Task: estimate the DFT (LDA) result for the (100) surface of theta-Al2O3 [C2/m] (11.6 Å film).
Answer: electron affinity 2.56 eV
In the lab, Al2O3 (phase not stated) shows an electron affinity of 1.92 eV.

Q: What does HSE06+D3(BJ) give for chalcopyrite CGSe(110) (5.9 Å film)?
A: The electron affinity is 4.54 eV.
Measurements on CuGaSe2 (I-42d) find an electron affinity of 4 eV.